First-principles data

r2SCAN+U predicts that BaNiTiO₄ (No. 42) has a magnetic moment of 0.00 μB per atom. r2SCAN+rVV10 gives Zn₃SnSe₅ (No. 194) a magnetic moment of 0.00 μB per atom. r²SCAN predicts that In7Si (Fm-3m) has a magnetic moment of 0.00 μB per atom. r²SCAN gives KNa13LaTcSi4O20 (I-4) a magnetic moment of 0.00 μB per atom. r2SCAN+U predicts that Zn₇FeGaO₁₀ (No. 160) has a magnetic moment of 0.00 μB per atom. r²SCAN predicts that Ag₁₂Au₁₇ (No. 217) has a magnetic moment of 0.00 μB per atom. r²SCAN predicts that La5Fe2Nb2Si2N7 (I4/mmm) has a magnetic moment of 0.00 μB per atom. r²SCAN predicts that ScTiCo2 (Fm-3m) has a magnetic moment of 0.27 μB per atom. r²SCAN gives ScTi₃N₅ (No. 55) a magnetic moment of 0.00 μB per atom. r2SCAN+rVV10 gives NiBSb2 (P-1) a magnetic moment of 0.00 μB per atom. r²SCAN gives BaZn₄O₅ (No. 82) a magnetic moment of 0.00 μB per atom. HSE gives Tl₂MnF₆ (No. 216) a magnetic moment of 0.00 μB per atom. r²SCAN predicts that FeSi3 (Cmmm) (remark: the magnetic order is undecided) has a magnetic moment of 0.00 μB per atom. r²SCAN predicts that Mn5P2Te2 (P-3m1) has a magnetic moment of 0.00 μB per atom. r2SCAN+rVV10 predicts that GeSeS₃ (No. 7) has a magnetic moment of 0.00 μB per atom. Experiment gives DyMo2Fe10 (ThMn12 type, I4/mmm) a saturation moment per atom of 0.338 μB (4.2 K). r²SCAN predicts that DyMo₂Fe₁₀ (No. 71) (remark: 4f moments left out) has a magnetic moment of 1.78 μB per atom. r²SCAN gives TbMn₂Al₂C (No. 123) (remark: 4f moments left out) a magnetic moment of 0.00 μB per atom. r²SCAN gives Be2TiO4 (C2/c) a magnetic moment of 0.00 μB per atom. r2SCAN+rVV10 predicts that SrCa₃Pb₂Sn₂Po₆Te₂ (No. 69) has a magnetic moment of 0.00 μB per atom. r²SCAN gives ScIr₂ (No. 194) a magnetic moment of 0.00 μB per atom. r²SCAN predicts that Ni₅B₃ (No. 15) has a magnetic moment of 0.00 μB per atom. HSE06+D3 gives CrP2N5 (P21/c) a magnetic moment of 0.00 μB per atom. r2SCAN+U predicts that Sr₂YCoO₅ (No. 14) has a magnetic moment of 0.00 μB per atom. r²SCAN predicts that Ca₃Ti₃Cu₄ (No. 123) has a magnetic moment of 0.00 μB per atom. r²SCAN predicts that Cu2VO5 (C2/m) has a magnetic moment of 0.00 μB per atom. r2SCANh gives LiMgHf₂Ir₂AlSn (No. 160) a magnetic moment of 0.00 μB per atom. r2SCAN+rVV10 predicts that IrTeF₇ (No. 11) has a magnetic moment of 0.00 μB per atom. r²SCAN predicts that LiMnPd₂ (No. 187) has a magnetic moment of 0.00 μB per atom. r2SCAN+U+rVV10 predicts that NiCoO3 (R-3) has a magnetic moment of 0.20 μB per atom. r2SCAN+rVV10 predicts that Cs₄SiTe₄ (No. 215) has a magnetic moment of 0.00 μB per atom. r2SCAN+rVV10 predicts that Ru₂P₂S (No. 60) has a magnetic moment of 0.00 μB per atom. r²SCAN gives NbIn₅Al (No. 6) a magnetic moment of 0.00 μB per atom.